crystal	symmetry	method	bulk modulus K [GPa]
LuNi3	Pm-3m	r2SCAN meta-GGA	148
SrGa2(SeO3)4	P-1	r2SCAN meta-GGA	61
MgRuRhIrGeSi	Pnma	r2SCAN meta-GGA	105
Na2BeSiSe4	C2/c	r2SCAN meta-GGA	27